Simulation summary

r²SCAN predicts that the (010) surface plane of Ba$_{2}$MoO$_{3}$F$_{4}$ (space group Cc, monoclinic) has an E$_{surf}$ of 0.49 J m⁻².
r2SCAN+rVV10 predicts that the (10$\bar{1}$) surface plane of Cs$_{4}$ZnSe$_{3}$ (space group P2$_{1}$/m, monoclinic) has an E$_{surf}$ of 0.23 J m⁻².
r²SCAN gives the (101) surface plane of TlAg$_{15}$Mg$_{8}$Ge$_{8}$Se$_{32}$ (space group P$\bar{4}$, tetragonal) an E$_{surf}$ of 0.39 J m⁻².
r²SCAN predicts that the (101) surface of Sc4Ti3WN8 (space group Pmmn) has an E$_{surf}$ of 1.95 J m⁻².
r²SCAN predicts that the (0001) surface plane of Nb$_{2}$Re$_{4}$Ni$_{6}$P$_{11}$S$_{2}$ (space group R3m, rhombohedral) (no spin) has an E$_{surf}$ of 0.05 J m⁻².
r²SCAN gives the (110) surface plane of BeGeAs$_{2}$ (space group Pna2$_{1}$, orthorhombic) (remark: may be polar) an E$_{surf}$ of 0.85 J m⁻².
r²SCAN gives the (103) surface of ScTiFe4Ge2 (space group P4/mmm) (remark: perhaps lowered by a distortion) an E$_{surf}$ of 1.23 J m⁻².
r²SCAN gives the (011) surface plane of lautite (CuAsS) an E$_{surf}$ of 0.45 J m⁻².
r²SCAN gives the (11$\bar{2}$) surface plane of Mg$_{3}$Ru(SO$_{4}$)$_{4}$ (space group C2/m, monoclinic) an E$_{surf}$ of 0.88 J m⁻².
r2SCAN+rVV10 gives the (110) surface plane of ordered CuIn$_{0.5}$Ga$_{0.5}$S$_{2}$ (space group I$\bar{4}$, tetragonal) an E$_{surf}$ of 0.82 J m⁻².
r²SCAN predicts that the (01$\bar{1}$1) surface plane of TiTaMo (space group P3m1, trigonal) has an E$_{surf}$ of 2.50 J m⁻².
r²SCAN predicts that the (010) surface of K3Gd3O5NH (space group Cmc21) has an E$_{surf}$ of 0.73 J m⁻².
r²SCAN gives the (3$\bar{2}$$\bar{1}$2) surface plane of ScTi$_{6}$Ru$_{7}$ (space group R$\bar{3}$, rhombohedral) an E$_{surf}$ of 2.74 J m⁻².
r²SCAN predicts that the (010) surface plane of W$_{2}$Be$_{3}$Si (space group Cmcm, orthorhombic) has an E$_{surf}$ of 2.44 J m⁻².
r²SCAN predicts that the (401) surface plane of Na$_{3}$Li$_{4}$SrAg$_{2}$Mg$_{2}$Te$_{8}$ (space group C2/m, monoclinic) has an E$_{surf}$ of 0.28 J m⁻².
r²SCAN predicts that the (20$\bar{3}$) surface plane of Mg$_{13}$Al$_{2}$O$_{16}$ (space group C2/m, monoclinic) (remark: may be polar) has an E$_{surf}$ of 1.63 J m⁻².
r²SCAN gives the (201) surface plane of MgZnAlO$_{2}$(BO$_{3}$) (space group Pbam, orthorhombic) (remark: may be polar) an E$_{surf}$ of 1.37 J m⁻².
r²SCAN predicts that the (001) surface plane of Cs$_{2}$CrO$_{4}$ (space group Cmc2$_{1}$, orthorhombic) (no spin) (remark: may be polar) has an E$_{surf}$ of 0.43 J m⁻².
r²SCAN gives the (201) surface plane of Na$_{2}$Sr$_{4}$(O$_{2}$)$_{5}$ (space group C2/m, monoclinic) an E$_{surf}$ of 0.29 J m⁻².
r²SCAN predicts that the (111) surface plane of Li$_{7}$CuCo$_{8}$C$_{32}$O$_{32}$ (space group P$\bar{4}$3m, cubic) (no spin) has an E$_{surf}$ of 0.20 J m⁻².
r²SCAN predicts that the (11-23) surface of LaMo6Te8 (space group R-3) has an E$_{surf}$ of 0.43 J m⁻².
r²SCAN predicts that the (111) surface plane of ThAuIn (space group F$\bar{4}$3m, cubic) (remark: may be polar) has an E$_{surf}$ of 1.28 J m⁻².
r²SCAN gives the (103) surface plane of BiCuOS (space group P4/nmm, tetragonal) (remark: may be polar) an E$_{surf}$ of 0.63 J m⁻².
r²SCAN predicts that the (101) surface plane of Hf$_{3}$Ge (space group I$\bar{4}$, tetragonal) has an E$_{surf}$ of 2.04 J m⁻².